DFT results

We ran PBEsol on Mg$_{3}$CdSTe$_{3}$ (R3m, no. 160) and found that its elastic-constant Debye temperature T$_{D}$ is 192.6 K.
We ran PBEsol on Ta$_{2}$Cu (P2$_{1}$/m, no. 11) and found that its elastic-constant Debye temperature T$_{D}$ is 251.6 K.
When AgCu$_{2}$Pt (P-6m2, no. 187) is calculated with PBEsol, the elastic-constant Debye temperature T$_{D}$ is 307.3 K.
When Li2AgBiBr6 (R3) is calculated with PBEsol, the elastic-constant Debye temperature T$_{D}$ is 146.6 K.
When Sc2SiO5 (I41/amd) is calculated with PBEsol, the elastic-constant Debye temperature T$_{D}$ is 753.0 K.
When InAl$_{3}$N$_{3}$P (Pm, no. 6) is calculated with PBEsol, the elastic-constant Debye temperature T$_{D}$ is 570.4 K.
We ran AM05 on Cs$_{2}$TeN$_{2}$ (R-3m, no. 166) and found that its elastic-constant Debye temperature T$_{D}$ is 128.9 K.
When Sr$_{2}$CuAg (P4/mmm, no. 123) is calculated with HISS, the elastic-constant Debye temperature T$_{D}$ is 180.1 K.
We ran PBEsol on Mo$_{2}$Ru$_{3}$Ag$_{2}$Rh (Amm2, no. 38) and found that its elastic-constant Debye temperature T$_{D}$ is 414.6 K.
When HgSbO2I (P21/m) is calculated with r²SCAN, the elastic-constant Debye temperature T$_{D}$ is 155.4 K.
When Sr$_{6}$Pb$_{2}$SO (Fm-3m, no. 225) is calculated with LDA, the elastic-constant Debye temperature T$_{D}$ is 253.2 K.
When Sr$_{3}$TiSn$_{2}$O$_{9}$ (P-3m1, no. 164) is calculated with HSE06, the elastic-constant Debye temperature T$_{D}$ is 590.5 K.
When CsK$_{2}$I$_{3}$ (P-3m1, no. 164) is calculated with PBEsol, the elastic-constant Debye temperature T$_{D}$ is 115.0 K.
When RbSc2F7 (Cmmm) is calculated with PBEsol, the elastic-constant Debye temperature T$_{D}$ is 459.6 K.
We ran PBEsol on Be$_{2}$CdHgS$_{4}$ (I-4, no. 82) and found that its elastic-constant Debye temperature T$_{D}$ is 325.7 K.
We ran PBEsol on KNaZn$_{2}$P$_{2}$ (P-3m1, no. 164) and found that its elastic-constant Debye temperature T$_{D}$ is 357.9 K.